Task: estimate the r²SCAN result for AcPt3 (Pm-3m).
Answer: density 16.97 g/cm³, energy above competing phases 249 meV/atom, cohesive energy 5.89 eV/atom and states at Fermi level 0.57 per eV per atom

Task: estimate the MPB, on r2SCAN+rVV10 with the gap of HSE06 result for Zn4SeS3 (P-43m, no. 215).
Answer: shortest wavelength at which a waveguide's dispersion is anomalous 675 nm

Task: estimate the r²SCAN result for the (010) face of CaRuO4 (calcium ruthenium oxide) (P-1, no. 2).
Answer: surface energy 0.70 J/m2

Task: estimate the Meep, on r2SCAN result for TaW (Fd-3m) (gap: HSE06, wavelength: 193, period: 100, width: 30, height: 150).
Answer: wire-grid extinction ratio at 193 nm 22.7 dB and wire-grid transmittance at 193 nm 47 %

Task: estimate the HSE06 result for InCuSiS4 (I-4, no. 82).
Answer: theoretical least direct gap 2.84 eV

Q: What does HSE06 give for yttrium calcium oxoborate (Cm, no. 8) (temperature: 300)?
A: The lattice thermal conductivity in its best direction at 300 K by the Boltzmann equation in HSE06 is 2.23 W/(m K), the mean lattice thermal conductivity with one isotope of each element at 300 K by the Boltzmann equation in HSE06 is 1.90 W/(m K), the share of the heat-carrying phonons' scattering that is by four-phonon collisions at 300 K by the Boltzmann equation in HSE06 is 29.0 %, the free path beyond which half of the heat is carried at 300 K by the Boltzmann equation in HSE06 is 5.3 nm, the lattice thermal conductivity along a at 300 K by the Boltzmann equation in HSE06 is 1.69 W/(m K) and the lattice thermal conductivity along b at 300 K by the Boltzmann equation in HSE06 is 1.66 W/(m K).
In the lab, it shows a thermal conductivity of 2.6 W/(m K) (single crystal, along X, 293 K, along dielectric axis X).

Q: What does PBEsol give for Ti6SnSb (titanium tin antimonide) (Pm-3, no. 200)?
A: The formation energy is -0.38 eV/atom.

Q: What does r²SCAN give for Ag2CdSiSe3S (Cm)?
A: The density is 5.24 g/cm³, the energy above competing phases is 33 meV/atom and the cohesive energy is 3.22 eV/atom.